1. CdMg₄S₅ [R3m]: PET-MAD-S 1.6 (machine-learned potential) incompressibility 58 GPa
2. GaTi₄Ge [P-6m2]: HSE06 incompressibility 142 GPa
3. InNiPdSc [F-43m]: optPBE-vdW incompressibility 116 GPa
4. Bi₃Ga₂AlRb₃H₃ [R3]: MACE-MPA-0 (machine-learned potential) incompressibility 21 GPa
5. Ti₄AsSbBi₂ [P2/m]: PET-MAD-S 1.6 (machine-learned potential) incompressibility 86 GPa
6. CdMgSeS [Pc]: PBEsol incompressibility 48 GPa
7. Ti2MoGa2 [C2/m]: HSE06 (remark: doubtful: it relaxed to a cell whose proportions differ from the given one's by over 8%) incompressibility 146 GPa
8. ZrCr2Mn [F-43m]: HISS incompressibility 194 GPa
9. AgLi₂PSe₃S [Cm]: SevenNet-0 (machine-learned potential) (remark: doubtful: it relaxed to a cell whose proportions differ from the given one's by over 8%) incompressibility 19 GPa
10. Bi6O8S [R-3]: PBEsol incompressibility 33 GPa
11. PbFeMn₂ [P4/mmm]: HSE06 (remark: doubtful) incompressibility 70 GPa
12. Al₂CuMo₅ [P-4m2]: SevenNet-0 (machine-learned potential) incompressibility 200 GPa
13. Al₄N₃P [P-43m]: vdW-DF-cx incompressibility 147 GPa
14. Ru₂GaV [P4/mmm]: MACE-MPA-0 (machine-learned potential) incompressibility 238 GPa
15. Zn₃PCl₃ [Pm]: HSE06 incompressibility 29 GPa
16. SnZrHfC [P-3m1]: PET-OMat-S (machine-learned potential) incompressibility 132 GPa
17. Li2IBr [I-42d]: vdW-DF-cx incompressibility 17 GPa
18. Al₄PAs₃ [Pm]: GFN1-xTB (tight binding) incompressibility 68 GPa
19. GaIn₃S₄Te₂ [Cm]: PBEsol incompressibility 19 GPa
20. NbGe₂ [Fddd]: PBEsol incompressibility 154 GPa
21. AgSc₂Cd [P4/mmm]: SG4 incompressibility 82 GPa
22. Cd₃Mg₂SSe₄ [R3m]: PET-MAD-S 1.6 (machine-learned potential) incompressibility 50 GPa
23. Cd₆Se₂TeS₃ [P1]: PBEsol incompressibility 54 GPa
24. SnInCu [P4₂/mmc]: PBEsol incompressibility 72 GPa
25. Al₄GaN₂P₃ [I-4m2]: PET-OMat-S (machine-learned potential) incompressibility 107 GPa
26. BaLa3 [P4/mmm]: PBEsol incompressibility 21 GPa
27. AlWS₄ [P2₁/c]: r2SCAN incompressibility 78 GPa
28. Ni₂CoFe₃ [Pmmm]: PBEsol incompressibility 199 GPa
29. Ti₄ScHf₃P₄ [I4mm]: MACE-MPA-0 (machine-learned potential) incompressibility 164 GPa
30. Ga₂AlCd₃Sb₃Te₃ [Cm]: PBEsol incompressibility 46 GPa
31. Sn₂PdLa₅ [I4/mmm]: PET-OMAD-S (machine-learned potential) incompressibility 52 GPa
32. HgCd₂Mg₂Te₅ [Imm2]: MACE-MPA-0 (machine-learned potential) incompressibility 34 GPa